First-principles data

1. hafnium zirconium oxide (HfZrO4) in Pc, C_O, on the O site with 2 Hf + 2 Zr neighbours at a mean 2.19 Å, net spin 1 μB at charge -1 and 0 μB at charge -2: hybrid DFT (HSE06) (remark: one charge is never the lowest (negative U); such values missed their lab check) emission width at 0 K (electron capture at charge -1) 0.51 eV
2. diamond cubic Si in Fd-3m, Bi on Si's site next to interstitial N, net spin 0 μB at charge +2 and 1 μB at charge +1: hybrid DFT (HSE06) (remark: such values missed their lab check) emission width at 0 K (electron capture at charge +2) 0.07 eV
3. monoclinic HfO2 in P2_1/c, V_O–V_O center, on the O site with 4 Hf neighbours at a mean 2.20 Å and the O site with 4 Hf neighbours at a mean 2.20 Å, net spin 0 μB at charge -2 and 1 μB at charge -3: DD-r2SCAN (remark: the spin is unsure; a lower electronic state was found; the host also self-traps holes; such values missed their lab check) emission width at 0 K (hole capture at charge -3) 0.43 eV
4. w-AlN, B_Al–H_i center, net spin 1 μB at charge 0 and 0 μB at charge -1, in a metastable form at charge 0: DD-r2SCAN (remark: one charge is never the lowest (negative U); such values missed their lab check) emission width at 0 K (electron capture at charge 0) 0.61 eV, emission width at 0 K (hole capture at charge -1) 0.60 eV
5. α-Al2O3 in R-3c, Al_i, net spin 1 μB at charge 0 and 0 μB at charge -1, in a metastable form at charge 0: DFT (r2SCAN) (remark: such values missed their lab check) emission width at 0 K (hole capture at charge -1) 0.64 eV
6. wurtzite GaN in P63mc, Li on Ga's site next to interstitial F, net spin 1 μB at charge 0 and 0 μB at charge -1: DD-r2SCAN (remark: the same atoms are lower as another defect; such values missed their lab check) emission width at 0 K (electron capture at charge 0) 0.45 eV, emission width at 0 K (hole capture at charge -1) 0.40 eV
7. 4H-SiC, Si_C–O_i center, on the hexagonal site of C, net spin 0 μB at charge +2 and 1 μB at charge +1, in a metastable form at charge +1: HISS (remark: one charge is never the lowest (negative U); such values missed their lab check) emission width at 0 K (hole capture at charge +1) 0.39 eV